Q: What does optB86b-vdW on r²SCAN geometries give for vacancy-mediated migration of lithium in tetragonal Ti2CN [I4_1/amd, tetragonal] (alloy with ordered site occupancy, diffusing atom at a Ti lattice site, forming a pair with a missing Ti atom) (remark: the same calculation in r2SCAN missed its lab check; diffusion in real samples may be far faster)?
A: The activation energy of diffusion with equilibrium vacancies, referenced to bulk Ti is 9.69 eV.